According to r²SCAN, Si_i in MgZn3Se4 in P-43m (ordered phase of the alloy) has a Si–Se nearest-neighbour bond length for charge +2 of 2.50 Å, a Si–Se nearest-neighbour bond length for charge +1 of 2.37 Å, a Si–Zn nearest-neighbour bond length for charge 0 of 2.26 Å and a Si–Se nearest-neighbour bond length for charge -1 of 2.27 Å.